First-principles data

We ran r2SCAN meta-GGA on Mn3Ga2Al [Cmmm] (+3% shear strain between [010] and [001]) and found that its lowest zone-center optical phonon frequency (negative if imaginary) is 157.1 cm^-1.

We ran TPSS on Ba2Bi2O2Te2S [C2/m] and found that its calculated E<sub>gap</sub> is 1.34 eV.

When Al3 Pd2 Y1 [P6/mmm, no. 191] (ε<sub>biax</sub> = +1.5% in the (10-10) plane) is calculated with DFT (PBEsol), the near-Fermi-level density of states (DOS, window half-width ≈ 0.2 eV) is 0.417 states/eV per atom, the strain energy E<sub>s</sub> is 5.962 meV atom⁻¹ and the average in-plane stress (σ<sub>xx</sub> + σ<sub>yy</sub>)/2 (tensile > 0) is 3.637 GPa.

We ran DFT-LDA on As1 Ga2 In1 P2 [Imm2, no. 44] and found that its formation energy is -0.31 eV per atom.